DFT results

| crystal | space group | case | method | remark | result |
|---|---|---|---|---|---|
| GaAlAs2(11-20) surface | R3m | slab thickness = 4.0 Å | hybrid DFT (HSE06) | - | calculated band gap 2.5 eV |
| Cs4CdAsP(11-20) surface | R3m | slab thickness = 6.2 Å | DFT (r2SCAN) | - | E_vac − E_VBM 1.6 eV |
| ScAl2Ru3 | P-3m1 | - | LAK | - | near-Fermi-level density of states (DOS, window half-width ≈ 0.4 eV) 0.771 states/eV per atom |
| RbLi2CaSe4 | Cm | neutral rubidium monovacancy, 32 atoms/cell | DFT-LDA | doubtful | near-Fermi-level density of states (DOS, window half-width ≈ 0.4 eV) 0.284 states/eV per atom |
| SnSi3 | R3 | arsenic incorporated on the tin sublattice (site 3 of 3), on 1 of 6 sublattice sites | DFT (PBE) | - | a-axis length 7.006 Å; cell length c 19.83 Å; mean dopant-site bond length (CN = 4) 2.561 Å; relative change in mean atomic volume -1.425 % |
| In4BAs2Sb3 | Cm | lead incorporated on the indium sublattice (next to 4 Sb), on 1 of 12 sublattice sites | PET-OMat-S (machine-learned potential) | - | ΔE_sub 0.6 eV |
| MnZnCl4 | C2/m | two-dimensional crystal, 1L nanosheet | rVV10 | - | effective mass of electrons 0.91 m₀ |
| pyrite-type PdAs2(0 0 1) surface | - | slab thickness = 8.9 Å | DFT-LDA | - | near-Fermi-level density of states (DOS, window half-width ≈ 0.2 eV) 0.436 states/eV per atom |